According to r2SCAN+rVV10, the (110) surface of TiNiCuZn (P4mm) (8.6 Å film) has a N(E) within ~0.2 eV of EF of 0.669 states/eV per atom.
At the DFT-PBE level, the (10-10) surface of AuCuSb2 (P-3m1, no. 164) (t_film = 7.4 Å) shows a calculated bandgap energy of 0.00 eV.
At the DFT-r2SCAN level, the (100) surface of MgZn2Te3 (Imm2) (10.9 Å film) shows a mean nearest-neighbour (NN) spacing of 2.638 Å, a distance between the top and bottom atomic planes of the slab of 9.287 Å and a shortest interatomic contact of 2.578 Å.
According to PBE+D3(BJ), a sheet of antimony(III) selenide (Sb2Se3) (Pnma, no. 62) (1L nanosheet) has an electron affinity χ of 4.35 eV. In experiments on Sb2Se3 (Pnma), the electron affinity is 4.15 eV.
According to DFT-PBEsol, the (001) surface of STaTe (I-4m2, no. 119) (t_film = 15.7 Å) has a WF of 4.74 eV.
According to DFT-PBEsol, the (001) surface of Ni2PdSb4 (C2/m, no. 12) (t_film = 15.9 Å) has a mean nearest-neighbour (NN) spacing of 2.573 Å, a distance between the top and bottom atomic planes of the slab of 14.10 Å and a shortest interatomic contact of 2.428 Å.
According to DFT-PBE, a neutral gallium-on-indium antisite defect (site 1 of 2) in AlGaIn2O6 (R3, no. 146) (40-atom supercell, referenced to the pure elements) has an energy of formation of -0.51 eV.
At the HSE06@PBE level, Cd2HgMg2Se4Te (C2, no. 5) shows a calculated bandgap energy of 1.72 eV.
According to DFT-PBEsol, the (11-20) surface of Al2NP (R3m, no. 160) (t_film = 5.2 Å) has a calculated direct band gap of 0.802 eV.
At the PBE+D3(BJ) level, a phosphorus atom occupying a selenium lattice site (site 2 of 3) in ordered GaTe0.25Se0.75 (P3m1, no. 156) (on 1 of 12 sublattice sites) shows a cell parameter a of 3.845 Å, a lattice parameter c of 15.97 Å, an average distance from the dopant site to its 3 nearest neighbors of 2.345 Å and a volume change per atom of -1.825 %.
According to DFT (LDA), the (11-20) surface of LaY (P-6m2, no. 187) (t_film = 10.7 Å) has a mean nearest-neighbour (NN) spacing of 3.404 Å, a distance between the top and bottom atomic planes of the slab of 8.975 Å and a shortest interatomic contact of 3.393 Å.
At the vdW-DF-C09 level, Mo2SSe3 (P3m1) (under -0.75% of biaxial strain in the (0001) plane) shows a calculated maximum gap around the Fermi energy of 0.703 eV and a calculated energy separation between the highest filled and lowest empty states of 0.703 eV.
According to r2SCAN+D3(BJ)-ATM, Te substituting for P in GaAl2PAs2 (Cm) (16.7% Te) has a calculated maximum gap around the Fermi energy of 1.729 eV and a calculated energy separation between the highest filled and lowest empty states of 0.000 eV.
According to DFT-r2SCAN, a neutral H interstitial in InGa3N4 (P3m1) (32-atom cell) has a maximum displacement of a host atom from its unrelaxed position of 0.338 Å.
According to LDA+SOC, a lanthanum atom occupying a thorium lattice site in thorium hexaboride (ThB6) (Pm-3m, no. 221) (on 1 of 4 sublattice sites) (remark: doubtful: the k-mesh, or the interpolation on it, may be too coarse) has a N(E) within ~0.4 eV of EF of 0.222 states/eV per atom.
According to DFT-PBEsol, ordered Ta0.5Nb0.5C (P-6m2, no. 187) has a bulk modulus K of 299 GPa.
At the DFT-PBEsol level, the (010) surface of InSn (C2/m, no. 12) (t_film = 6.7 Å) shows a γ_surf of 0.43 J m⁻².
At the DFT-PBEsol level, the (100) surface of D023 ZrAl3 (I4/mmm) (8.0 Å film) shows a WF of 4.32 eV. As measured, ZrAl3 (phase not stated) has a work function of 3.31 eV (1400 K, approximate).
According to GFN1-xTB (tight binding), SiGe (P3m1) has a calculated energy separation between the highest filled and lowest empty states of 0.019 eV.
According to BLYP, the (010) surface of AsNbPTa (Pc, no. 7) (t_film = 4.8 Å) (remark: doubtful: it includes the strain energy of another functional's geometry) has a γ_surf of 1.07 J m⁻².
At the PBE+D3 level, the (11-20) surface of rhombohedral CsGeBr3 (R3m) (8.0 Å film) shows a calculated direct band gap of 2.592 eV.
At the PET-OMat-S+D3(BJ) (machine-learned potential) level, Br2ClCsPb (P4/mmm, no. 123) shows a bulk modulus K of 22 GPa.
According to rSCAN, the (001) surface of baddeleyite-type NOTa (t_film = 7.7 Å) has an electron affinity χ of 5.06 eV.
At the DFT-PBEsol level, TiNb5C3N3 (Cm) shows a N(E) within ~0.4 eV of EF of 0.389 states/eV per atom.
According to DFT-PBE, the (100) surface of MgO2Pb (P4/nmm, no. 129) (t_film = 8.0 Å) has an electron affinity χ of 4.00 eV.
At the DFT-PBE level, platinum diarsenide (PtAs2) (Pa-3, no. 205) shows a calculated maximum gap around the Fermi energy of 0.255 eV and a calculated energy separation between the highest filled and lowest empty states of 0.255 eV. As measured, PtAs2 (Pa-3) has a band gap of 0.8 eV (thermal gap).
At the rev-vdW-DF2 level, ordered GeS0.25Se0.75 (Pmc21, no. 26) shows an average volume per atom of 22.8 Å^3/atom.
At the SCAN level, the (0001) surface of B6P (R-3m) (7.9 Å film) shows an electron affinity χ of 4.20 eV.
At the DFT-PBE level, CsK3SeS5 (Cm) (remark: doubtful: it includes the strain energy of another functional's geometry) shows a mixing energy relative to CsK3Se6 and CsK3S6 in the Cm structure of 2.447 meV atom⁻¹.
At the r2SCAN+rVV10 level, a lead atom occupying an antimony lattice site (site 1 of 2) in GeS4Sb2 (R3m, no. 160) (on 1 of 8 sublattice sites) (remark: doubtful: it includes the strain energy of another functional's geometry) shows a substitution energy E_sub of -0.76 eV.
According to DFT-PBEsol, CdS4Se2Zn5 (Cm, no. 8) has a crystal density of 4.776 g/cm^3, a mean nearest-neighbour (NN) spacing of 2.355 Å, a cell parameter a of 12.97 Å, a length of lattice vector b of 3.886 Å, a lattice parameter c of 11.06 Å and a cell angle beta (conventional cell) of 115.2 °.
According to WC, a sheet of MoReS2Se2 (C2/m, no. 12) (1L nanosheet) (remark: doubtful) has a WF of 4.08 eV.